Formula & Space group & Functional & Density of electronic states g(E) within roughly 0.2 eV on either side of the Fermi level [states/eV per atom] \\
\hline
Ta6GeSb & Pm-3 & optB88-vdW & 0.926 \\
BaPt2Sb2 & I4/mmm & HSE06 hybrid DFT & 0.333 \\